Simulation summary

1. Ga3PAs2 in Cc, no. 9, +2.25% biaxial strain parallel to (010): LDA conduction-band effective mass 0.04 m0
2. zinc-blende SiGe: PBEsol calculated bandgap 0.5 eV [experiment: Si0.5Ge0.5 (alloy, amorphous): optical gap 1.45 eV (film, hydrogenated a-Si,Ge:H, about 50 at.% Ge, glow discharge, Tauc plot)]
3. PbGeC2 in P3m1: PBEsol E_f 1.1 eV atom⁻¹
4. SiSn in Imm2, no. 44, biaxially strained by +2.4% in the (001) plane, cell otherwise fixed: HSEsol calculated smallest direct gap 0.193 eV